Simulation summary

CaZn2 [Imma], partner: Al(111), face: (0 1 1) / a learned potential, on a structure that it relaxed and DFT didn't / MLIP work of adhesion Wad with Al(111) (MLIP-relaxed structure, no DFT relaxation) 1.44 J/m^2 / ratio of work of adhesion to work of cohesion for the interface with Al(111) (relaxed and evaluated with a machine-learning interatomic potential, without DFT relaxation) 0.68 / specific interfacial energy with the (111) face of aluminum from an ML force field (geometry optimised by the force field rather than DFT) 0.40 J/m^2